Calculated properties

## LaNO5SrTi2 (space group Pc, No. 7)
HSE06 results
computed least direct gap: 2.79 eV

## C3ReW2 (space group P-62c, No. 190), (21-30) surface
PBEsol results
surface energy: 3.92 J/m2

## Mg3N5TiW (space group Cm, No. 8)
r2SCAN results
volume: 9.9 Å³/atom

## AlAs4GaHgSi (space group I-4, No. 82), (102) surface
r2SCAN results
surface energy: 0.61 J/m2

## NdZn2Ge2 (space group I4/mmm), (110) surface
r2SCAN results
work function: 3.95 eV

## CuIn2LiTe4 (space group I-4, No. 82)
HSE06 results
computed least direct gap: 1.58 eV

## Cs2BiVO6 (space group P21/m)
r2SCAN results
computed band gap: 1.71 eV

## CoK2Pt2S4 (space group C2/m, No. 12)
r2SCAN results
bulk modulus: 31 GPa

## Zn5O4F2 (space group Amm2)
r2SCAN results
volume: 13.3 Å³/atom

## lanthanum gallium garnet (space group Ia-3d, No. 230)
r2SCANh results
remark: without LO-TO splitting
highest zone-center phonon: 713 cm-1

## CaNd3Sc4Te8 (space group P63mc, No. 186)
r2SCAN results
density: 6.05 g/cm³
energy above competing phases: 27 meV/atom
states at Fermi level: 0.37 per eV per atom

## zinc cobaltite (space group P4122, No. 91)
r2SCAN results
free path beyond which half of the heat is carried at 300 K by the Boltzmann equation in r2SCAN: 218.1 nm
share of the heat-carrying phonons' scattering that is by four-phonon collisions at 300 K by the Boltzmann equation in r2SCAN: 4.9 %
ratio of the lattice thermal conductivity to the linear expansion at 300 K in r2SCAN: 2.40 MW/m

## AlF6Sc (space group R-3, No. 148)
HSE06 results
computed least direct gap: 9.41 eV

## Al6Ga4Ge36Sr7 (space group P23, No. 195)
r2SCAN results
magnetic moment: 0.00 μB/atom

## half-Heusler GeIrTa
r2SCAN+rVV10 results
formation energy: -0.68 eV/atom

## Al3CaF12NO2 (space group C2/m, No. 12)
r2SCAN+rVV10 results
bulk modulus: 60 GPa